First-principles data

CaZrO3 perovskite (P21/m film in (001) orientation, strained -1% along both in-plane directions) was studied in HSE06 on r²SCAN+rVV10 geometries (remark: not checked against measurements), where its calculated energy gap equals 5.7 eV. h-BN-like Al0.67Sc0.33N with 16.7% Ga substitution on the cation sublattice, layers constrained to be planar (unstressed, disorder represented by a single Al24Sc16Ga8N48 quasirandom cell) was studied in HSE06 on r²SCAN+rVV10 geometries (remark: this method missed its lab check), where its calculated energy gap (counting any defect levels) equals 2.9 eV. non-polar orthorhombic (Pbcn) Hf0.5Zr0.5O2 with Al on 12.5% of the cation sites and Nb on 12.5% of the cation sites (stress-free, one quasi-random Hf12Zr12Al4Nb4O64 cell) was studied in r²SCAN+rVV10 (remark: not checked against measurements), where its calculated energy gap (counting any defect levels) equals 3.7 eV. a superlattice of alternating (110) layers of perovskite SrTiO3 and BaTiO3 (1/1 cation-layer stacking, stress-free, Pm symmetry) was studied in DD-PBE0 on r²SCAN+rVV10 geometries (remark: not checked against measurements), where its calculated energy gap equals 3.5 eV. Within DD-PBE0 on r²SCAN+rVV10 geometries, a perovskite (CaTiO3)_8 cell with Y occupying 1 and Nb occupying 1 of the Ti positions (lowest-energy configuration found, zero stress, space group P1) (remark: not checked against measurements) is found to have a calculated energy gap of 4.0 eV. w-GaN:In with In at 16.7% of cation sites ((0001) film, εxx = εyy = +3%, single SQS cell (Ga40In8N48)) was studied in PBEsol (remark: the same calculation in HSE06 missed its lab check), where its calculated energy gap (counting any defect levels) equals 1.1 eV. Within HSE06, monoclinic (P21/c) ZrO2 with Ge on 6.25% of the cation sites, the dopants successively filling adjacent cation planes perpendicular to the polar phase's b axis (Zr30Ge2O64 cell at its equilibrium lattice parameters) (remark: not checked against measurements) is found to have a calculated energy gap (counting any defect levels) of 5.3 eV. P42/nmc-phase Hf0.5Zr0.5O2 whose cation sites are 6.25% Nb and whose anion sites are 3.12% N (unstressed, disorder represented by a single Hf15Zr15Nb2O62N2 quasirandom cell) was studied in HSE06 (remark: not checked against measurements), where its calculated energy gap (counting any defect levels) equals 4.9 eV. Within HSE06 on r²SCAN+rVV10 geometries, polar o-ZrO2 with 6.25% of the cations replaced by Gd and 1.56% of the O sites left vacant as compensation (film orientation (001), biaxial strain +2%, one Zr30Gd2O63 SQS, switching path: uniform, polar ↔ spacer layer swap) (remark: 4f levels left out) is found to have a calculated energy gap (at the transition state) of 5.2 eV. α-PbO2-structured TiO2 with 4 Al_Ti and 4 Sb_Ti substitutions in 8 formula units (minimum-energy configuration among those examined, no residual stress, sp. gr. P2/c) was studied in HSE06 on r²SCAN+rVV10 geometries (remark: not checked against measurements; the α-PbO2-type cell's phonons weren't tested), where its calculated energy gap equals 4.2 eV. Within r²SCAN+rVV10, P21/c ZrO2 with 12.5% of the cations replaced by Gd, charge-balanced by O vacancies at 3.12% site concentration (lattice-matched to the polar phase's (001) plane under -2% biaxial strain, own minimum-energy orientation, cation disorder from a single Zr28Gd4O62 SQS) (remark: not checked against measurements; 4f levels left out) is found to have a calculated energy gap (counting any defect levels) of 4.1 eV. monoclinic (P21/c) HfO2 with Si on 6.25% of the cation sites (clamped to the polar phase's (001) plane at -1% biaxial strain, in its own lowest orientation, one quasi-random Hf30Si2O64 cell) was studied in HSE06 on r²SCAN+rVV10 geometries (remark: not checked against measurements; the monoclinic phase is strongly distorted), where its calculated energy gap (counting any defect levels) equals 5.9 eV. Within HSE06, Ge,Ti-codoped polar orthorhombic Hf0.5Zr0.5O2 (Pca2₁) with 3.12% Ge and 3.12% Ti on the cation sites (unstressed, disorder represented by a single Hf15Zr15GeTiO64 quasirandom cell) (remark: not checked against measurements) is found to have a calculated energy gap (counting any defect levels) of 4.8 eV. Gd-Ta co-doped m-HfO2 (P21/c), 6.25 cat% Gd and 6.25 cat% Ta (unstressed, disorder represented by a single Hf28Gd2Ta2O64 quasirandom cell) was studied in LDA (remark: not checked against measurements; 4f levels left out), where its calculated energy gap (counting any defect levels) equals 3.6 eV. Sb:Hf0.5Zr0.5O2 in the non-polar Pbcn phase, with Sb on 6.25% of cation sites and compensating V_O on 1.56% of O sites (unstressed, disorder represented by a single Hf15Zr15Sb2O63 quasirandom cell) was studied in HSE06 on r²SCAN+rVV10 geometries (remark: not checked against measurements), where its calculated energy gap (counting any defect levels) equals 3.1 eV. monoclinic (P21/c) Hf0.5Zr0.5O2 with Mg on 6.25% of the cation sites and compensating vacancies on 3.12% of the O sites (clamped to the polar phase's (111) plane at 0% biaxial strain, in its own lowest orientation, one quasi-random Hf15Zr15Mg2O62 cell) was studied in HSE06 on r²SCAN+rVV10 geometries (remark: not checked against measurements; the monoclinic phase is strongly distorted), where its calculated energy gap (counting any defect levels) equals 5.5 eV. Within optB86b-vdW, a 5-layer stack of WS2 in AbA BcB CaC AcA BaB stacking (anion positions in capital letters, lowest atomic plane first) (remark: not checked against measurements) is found to have a calculated energy gap of 1.1 eV. Within HSE06 on r²SCAN+rVV10 geometries, wurtzite AlN alloyed with Zn and W at 6.25% and 2.08% of the cation sites, respectively (unstressed, one Al44Zn3WN48 SQS, uniform polarity inversion across the flat-layer hexagonal state) is found to have a calculated energy gap (at the transition state) of 2.1 eV. tetragonal (P42/nmc) ZrO2 with Ce on 12.5% of the cation sites (clamped to the polar phase's (111) plane at -2% biaxial strain, in its own lowest orientation, one quasi-random Zr28Ce4O64 cell) was studied in r²SCAN+rVV10 (remark: not checked against measurements), where its calculated energy gap (counting any defect levels) equals 2.7 eV. Within PBEsol, layered hexagonal (held flat) GaN with Ti on 12.5% of the cation sites and compensating vacancies on 4.17% of the cation sites (stress-free, one quasi-random Ga40Ti6N48 cell) (remark: the same calculation in HSE06 missed its lab check) is found to have a calculated energy gap (counting any defect levels) of 1.5 eV. Within HSE06 on r²SCAN+rVV10 geometries, the polar o-phase of HfO2 (Pca2₁) (biaxial strain 0% in the (001) film plane, domain-wall-free switching along the path that swaps polar and spacer layers) is found to have a calculated energy gap (at the transition state) of 6.5 eV. Within LDA, ZrO2 in the polar orthorhombic phase (space group Pca2_1, No. 29) with uncompensated V_O on 3.12% of O sites ((111) thin film biaxially strained by +2%, Zr32O62 simulation cell) (remark: not checked against measurements) is found to have a calculated energy gap (counting any defect levels) of 1.2 eV. polar orthorhombic (Pca21) ZrO2 with Si on 3.12% of the cation sites (stress-free, one quasi-random Zr31SiO64 cell) was studied in HSE06 (remark: not checked against measurements), where its calculated energy gap (counting any defect levels) equals 5.6 eV. Within r²SCAN+rVV10, Sc,Ta-codoped polar orthorhombic HfO2 (Pca2₁) with 3.12% Sc and 3.12% Ta on the cation sites (unstressed, disorder represented by a single Hf30ScTaO64 quasirandom cell) (remark: not checked against measurements) is found to have a calculated energy gap (counting any defect levels) of 4.2 eV. Within LDA, wurtzite GaN with Gd on 33.3% of the cation sites ((0001) film at -3% biaxial strain, one quasi-random Ga32Gd16N48 cell) (remark: the same calculation in HSE06 missed its lab check; 4f levels left out) is found to have a calculated energy gap (counting any defect levels) of 1.9 eV. the 180° (110) wall between ferroelectric domains of Pca21 orthorhombic Zr0.75Hf0.25O2 (with the tetragonal pattern reversed and the polar layers in register, cations ordered with one Hf in each 12-atom cell) was studied in HSE06 on r²SCAN+rVV10 geometries (remark: not checked against measurements), where its calculated energy gap (of a single domain, on the supercell's k-mesh) equals 5.6 eV, its calculated energy gap (with the walls, on the supercell's k-mesh) equals 5.6 eV, its valence band maximum referenced to the monodomain VBM equals -0.02 eV and its CBM shift with respect to the single domain equals -0.01 eV. Within PBEsol, polar orthorhombic (space group No. 29) Hf0.5Zr0.5O2 co-substituted with La (3.12% of cation sites) and Gd (3.12% of cation sites) plus compensating O-site vacancies (1.56% of O sites) (unstressed, disorder represented by a single Hf15Zr15LaGdO63 quasirandom cell) (remark: not checked against measurements; 4f levels left out) is found to have a calculated energy gap (counting any defect levels) of 3.4 eV. m-Hf0.5Zr0.5O2 (space group P21/c) with substitutional Al at 3.12% and Ga at 3.12% of cation sites plus charge-compensating vacancies at 1.56% of O sites (unstressed, disorder represented by a single Hf15Zr15AlGaO63 quasirandom cell) was studied in HSE06 on r²SCAN+rVV10 geometries (remark: not checked against measurements), where its calculated energy gap (counting any defect levels) equals 5.3 eV. Within HSE06 on r²SCAN+rVV10 geometries, w-AlN:B with B at 16.7% of cation sites ((0001) film, in-plane biaxial strain -1%, a single quasi-random Al40B8N48 configuration, best (lowest) unconstrained path found for reversing P in 48 f.u.) is found to have a calculated energy gap (at the transition state) of 5.5 eV. Within HSE06 on r²SCAN+rVV10 geometries, 2L PtSe2 with antiparallel AbC-AcB stacking order (with -2% biaxial strain applied, stacking notation starts at the bottom, capitals mark anions) (remark: not checked against measurements) is found to have a calculated energy gap of 1.4 eV. Within HSE06 on r²SCAN+rVV10 geometries, Ruddlesden-Popper Sr2TiO4 with 1 Pb for Sr in 4 formula units (stress-free, space group Cm) (remark: not checked against measurements) is found to have a calculated energy gap of 2.3 eV. Within HSE06 on r²SCAN+rVV10 geometries, polar o-ZrO2 with 6.25% of the cations replaced by Cd and 3.12% of the O sites left vacant as compensation (unstressed, disorder represented by a single Zr30Cd2O62 quasirandom cell) (remark: not checked against measurements) is found to have a calculated energy gap (counting any defect levels) of 4.6 eV.